| crystal | symmetry | case | functional | remark | total spin moment per cell [Bohr magnetons] | largest local magnetic moment (spin contribution) [Bohr magnetons] |
|---|---|---|---|---|---|---|
| In3GaN4 | P-43m, #215 | neutral In monovacancy, supercell size: 32 atoms | DFT (r2SCAN) | - | 3 | 0.520 |
| Pt2Ti2GeSi | R3m, #160 | vanadium dopant on a Ti site (10-fold site), -0.8% biaxial strain in the (0001) plane (cubic {111}), 1 in 8 substituted | DFT (r2SCAN) | - | 1 | 1.486 |
| Ga2TeSe | P6_3mc, #186 | Zn dopant on a Ga site (next to 1 Ga and 3 Te), 1-in-16 replacement | PBE+D3(BJ) | doubtful: the moment doesn't fit the electron count, so bands are partly filled on this k-mesh | 0.748 | 0.044 |
| In2SeS | - | Sb dopant on a S site in a sheet, 11.1% Sb substitution | DFT-PBEsol | - | 1 | 0.158 |
| Zr2Y2O7 | Fd-3m, #227 | neutral Y monovacancy, supercell size: 44 atoms | DFT (r2SCAN) | - | 3 | 0.211 |
| PbMg2S3O12 | P63/m | neutral H interstitial, 36-atom cell | DFT-PBE | - | 1 | 0.376 |
| Si2N2O | Cmc21 | neutral Si vacancy, 30-atom cell | DFT-PBEsol | - | 4 | 0.357 |
| Na2SeO4 | Fddd, #70 | neutral Se monovacancy, supercell size: 28 atoms | r²SCAN+rVV10 | - | 6 | 1.280 |
| Ta2O5 | Cmmm, #65 | neutral O monovacancy (site 1 of 3), supercell size: 28 atoms | DFT-PBEsol | doubtful: the moment doesn't fit the electron count, so bands are partly filled on this k-mesh | 1.189 | 0.257 |
| AlGaAsSb | Pmm2, #25 | Sn dopant on a Sb site, biaxial ε∥ = -3% on (001) ≡ {001}_tet, doping level 1/8 | DFT (LDA) | doubtful | 0.000 | 0.000 |
| ZrHfSi2O8 | I-4, #82 | Ga dopant on a Si site (site 1 of 2), 1-in-4 replacement | vdW-DF | - | 0.992 | 0.105 |
| Al2InScS6 | R3, #146 | Hg dopant on an Al site (site 1 of 2), 1-in-8 replacement | DFT (LDA) | - | 0.948 | 0.083 |
| MgSiO3 | P-1, #2 | Cu dopant on a Mg site, 1-in-6 replacement | DFT-PBE | - | 1 | 0.640 |
| CdHgSeTe | P3m1 | neutral Hg-on-Se antisite, 36-atom cell | hybrid DFT (HSE06) | - | 0.000 | 0.000 |
| ZrSnSe4 | P-3m1 | Ga substituting for Sn, 1 in 4 | PBE+D3(BJ) | doubtful: the moment doesn't fit the electron count, so bands are partly filled on this k-mesh | 0.622 | 0.045 |
| GeSi9 | R3m, #160 | Al dopant on a Si site (site 9 of 9), 1-in-36 replacement | DFT (r2SCAN) | doubtful | 0.467 | 0.028 |